- HfSn2S2Se4 (space group P3m1): r2SCAN+rVV10 cell length a 3.752 Å, lattice parameter c 18.42 Å, mass density 5.885 g/cm3, average nearest-neighbor distance ⟨dNN⟩ 2.640 Å